DFT results

r2SCAN+rVV10 predicts that K17SrMg9OF35 (I4mm) has a crystallographic density D_x of 3.02 g cm⁻³ and an energy of cohesion of 4.51 eV atom⁻¹. r2SCAN+D4 gives Sc3Ta2S10 (P-1, #2) (no spin) a crystallographic density D_x of 4.20 g cm⁻³. r²SCAN gives MgBe3Te4 (I-42m, #121) a crystallographic density D_x of 4.63 g cm⁻³, an energy relative to competing phases of 49 meV per atom and an energy of cohesion of 3.34 eV atom⁻¹. r2SCAN+rVV10 gives SrCaSeS (R3m, #160) a crystallographic density D_x of 3.74 g cm⁻³, an energy relative to competing phases of 30 meV per atom and an energy of cohesion of 4.89 eV atom⁻¹. r²SCAN gives Y2Ag2In (P4/mbm) a crystallographic density D_x of 7.09 g cm⁻³, an energy relative to competing phases of 8 meV per atom, an energy of cohesion of 3.71 eV atom⁻¹ and a N(E_F) of 0.78 per eV per atom. r²SCAN predicts that W2Si (P4/nmm, #129) has a crystallographic density D_x of 14.89 g cm⁻³, an energy relative to competing phases of 8 meV per atom and a N(E_F) of 0.23 per eV per atom. r²SCAN gives Ti2Hg2N (P-3m1) a crystallographic density D_x of 10.86 g cm⁻³, an energy relative to competing phases of 14 meV per atom, an energy of cohesion of 3.92 eV atom⁻¹ and a N(E_F) of 0.52 per eV per atom. r2SCAN+rVV10 predicts that Ir2Si3Te3 (R-3, #148) has a crystallographic density D_x of 8.22 g cm⁻³, an energy relative to competing phases of 9 meV per atom and an energy of cohesion of 5.08 eV atom⁻¹. r²SCAN gives Li2Sc2Hf2N5 (P-3m1, #164) a crystallographic density D_x of 7.47 g cm⁻³, an energy relative to competing phases of 14 meV per atom, an energy of cohesion of 6.14 eV atom⁻¹ and a N(E_F) of 0.15 per eV per atom. r²SCAN gives Ac2AgPO2 (R3m, #160) a crystallographic density D_x of 8.24 g cm⁻³, an energy relative to competing phases of 58 meV per atom, an energy of cohesion of 5.55 eV atom⁻¹ and a N(E_F) of 0.01 per eV per atom. r²SCAN gives La2Al2B9 (I4/mmm, #139) a crystallographic density D_x of 4.49 g cm⁻³, an energy relative to competing phases of 32 meV per atom, an energy of cohesion of 5.99 eV atom⁻¹ and a N(E_F) of 0.20 per eV per atom. GGA-PBEsol predicts that Lu7Zr8N16 (R-3m, #166) has a crystallographic density D_x of 9.44 g cm⁻³, an energy relative to competing phases of 42 meV per atom and a N(E_F) of 0.19 per eV per atom. r2SCAN+D4 gives GaSbTe (Pbam) a crystallographic density D_x of 5.60 g cm⁻³ and an energy relative to competing phases of -5 meV per atom. r²SCAN predicts that TaGaAs (C2/m) has a crystallographic density D_x of 11.07 g cm⁻³, an energy of cohesion of 4.85 eV atom⁻¹ and a N(E_F) of 0.243 per eV per atom. r²SCAN predicts that CsY18Au38 (Fmm2, #42) has a crystallographic density D_x of 12.13 g cm⁻³ and an energy relative to competing phases of 29 meV per atom. r²SCAN predicts that Ca3Cd(O2)4 (P2, #3) has a crystallographic density D_x of 4.08 g cm⁻³ and an energy of cohesion of 4.26 eV atom⁻¹. r2SCAN+rVV10 gives NdRu2Si (Cmcm, #63) a crystallographic density D_x of 8.46 g cm⁻³, an energy relative to competing phases of 25 meV per atom and a N(E_F) of 0.59 per eV per atom. GGA-PBEsol predicts that CsTi4W6In4 (P4/mmm) has a crystallographic density D_x of 9.59 g cm⁻³, an energy relative to competing phases of 121 meV per atom and a N(E_F) of 0.62 per eV per atom. r²SCAN predicts that KCu2PaSe4 (C2/m, #12) has a crystallographic density D_x of 5.73 g cm⁻³, an energy relative to competing phases of -67 meV per atom and an energy of cohesion of 4.30 eV atom⁻¹. r²SCAN predicts that CaTi2Ta4N10 (Cm, #8) has a crystallographic density D_x of 8.08 g cm⁻³ and an energy of cohesion of 6.75 eV atom⁻¹. r²SCAN predicts that SrCaHo2Sb2Se2 (I4/mmm, #139) has a crystallographic density D_x of 6.15 g cm⁻³, an energy relative to competing phases of 86 meV per atom and a N(E_F) of 0.01 per eV per atom. r2SCAN+rVV10 predicts that K5As4 (P1, #1) has a crystallographic density D_x of 2.62 g cm⁻³, an energy relative to competing phases of 90 meV per atom, an energy of cohesion of 2.37 eV atom⁻¹ and a N(E_F) of 0.13 per eV per atom. r²SCAN gives CsHf8Zr4N16 (R-3m) a crystallographic density D_x of 7.49 g cm⁻³, an energy of cohesion of 6.92 eV atom⁻¹ and a N(E_F) of 0.228 per eV per atom. r²SCAN gives HfZrO4 (Pmma) a crystallographic density D_x of 6.51 g cm⁻³, an energy relative to competing phases of 41 meV per atom and an energy of cohesion of 7.63 eV atom⁻¹.